First-principles data

crystal; case; functional; remark; intrinsic coercive field from the maximum slope of the switching path, forward [MV/cm]; intrinsic Ec from the steepest slope of the path (backward) [MV/cm]
thulium-doped HfO2 in the polar Pca2_1 phase, Tm on 12.5% of cation sites with compensating V_O on 3.12% of O sites; no applied stress, one quasirandom Hf28Tm4O62 supercell, single-domain homogeneous reversal by way of the T phase (P4_2/nmc); r2SCAN+rVV10; "this method missed its lab check; real films switch at far lower fields"; 9.7; 3.5
GaN (wurtzite), Ca content 8.33% and Hf content 8.33% of cation sites; (0001) thin film, in-plane biaxial strain +2%, one Ga40Ca4Hf4N48 quasirandom supercell, homogeneous ferroelectric switching along the path through the planar h-BN-like configuration; DFT-PBEsol; "the same calculation in r2SCAN+rVV10 missed its lab check; real films switch at far lower fields"; 26.6; 25.7
strontium-doped HfO2 in the polar Pca2_1 phase, Sr on 6.25% of cation sites with compensating V_O on 3.12% of O sites; (001) film, 0% biaxial strain, Hf30Sr2O62 SQS cell, homogeneous polarization switching via Pbcm with O crossing the cation planes; DFT (LDA); "the same calculation in r2SCAN+rVV10 missed its lab check; real films switch at far lower fields"; 18.9; 18.9
yttrium-doped HfO2 in the polar Pca2_1 phase, Y on 6.25% of cation sites with compensating V_O on 1.56% of O sites; (001) layer under equibiaxial strain of -2%, one Hf30Y2O63 special quasi-random cell, domain-wall-free switching with interchange of spacer and polar sublayers; DFT-r2SCAN; "the same calculation in r2SCAN+rVV10 missed its lab check; real films switch at far lower fields"; 15.0; 11.3
thulium-doped ZrO2 in the polar Pca2_1 phase, Tm on 6.25% of cation sites with compensating V_O on 1.56% of O sites; all stresses relaxed to zero, one SQS model Zr30Tm2O63, homogeneous (not domain-wall) switching with polar and spacer layers swapped; DFT (LDA); "the same calculation in r2SCAN+rVV10 missed its lab check; real films switch at far lower fields"; 9.3; 7.5
polar orthorhombic (Pca21) Hf0.5Zr0.5O2 with Er on 6.25% of the cation sites and compensating vacancies on 1.56% of the O sites; (001) film at +2% biaxial strain, one quasi-random Hf15Zr15Er2O63 cell, uniform polarization reversal with oxygen crossing the cation planes, through Pbcm; r2SCAN+rVV10; "this method missed its lab check; real films switch at far lower fields"; 16.6; 15.5
AlN (wurtzite), Li content 8.33% and Ta content 8.33% of cation sites; cell relaxed to zero stress, single Al40Li4Ta4N48 SQS, all units switched together via the layered hexagonal phase; r2SCAN+rVV10; "this method missed its lab check; real films switch at far lower fields"; 12.9; 13.6
Ce-alloyed polar Pca2₁ ZrO2 with Ce on 12.5% of cation sites; (111) film, -2% biaxial strain, Zr28Ce4O64 SQS cell, homogeneous polarization switching via Pbcm with O crossing the cation planes; DFT (LDA); "the same calculation in r2SCAN+rVV10 missed its lab check; real films switch at far lower fields"; 13.3; 12.3
strontium-doped Hf0.5Zr0.5O2 in the polar Pca2_1 phase, Sr on 3.12% of cation sites with compensating V_O on 1.56% of O sites; (001) layer under equibiaxial strain of 0%, one Zr16Hf15SrO63 special quasi-random cell, domain-wall-free switching with interchange of spacer and polar sublayers; r2SCAN+rVV10; "this method missed its lab check; real films switch at far lower fields"; 11.3; 10.0
polar orthorhombic (Pca21) HfO2 with Sc on 12.5% of the cation sites and Mo on 6.25% of the cation sites; stress-free, one quasi-random Hf26Sc4Mo2O64 cell, uniform polarization reversal through the tetragonal structure; r2SCAN+rVV10; "this method missed its lab check; the tetragonal structure is distorted; real films switch at far lower fields"; 14.8; 12.7
gadolinium-doped HfO2 in the polar Pca2_1 phase, Gd on 6.25% of cation sites with compensating V_O on 1.56% of O sites; biaxially strained (+2%) (111) film, single Hf30Gd2O63 SQS, coherent polarization reversal through the tetragonal structure; r2SCAN+rVV10; "this method missed its lab check; the tetragonal structure is no minimum here, so the path may pass by others; real films switch at far lower fields"; 10.3; 10.2
O-deficient orthorhombic Pca2_1 Hf0.5Zr0.5O2 with uncompensated vacancies on 1.56% of the O sites; (111) film, +2% biaxial strain, Hf16Zr16O63 SQS cell, homogeneous polarization switching via Pbcm with O crossing the cation planes; DFT (LDA); "the same calculation in r2SCAN+rVV10 missed its lab check; real films switch at far lower fields"; 16.5; 17.4